DFT results

According to r2SCAN meta-GGA, BaLaBS₄ in C2/m has an average of the 3 shortest interatomic distances from the La site of 2.898 Å.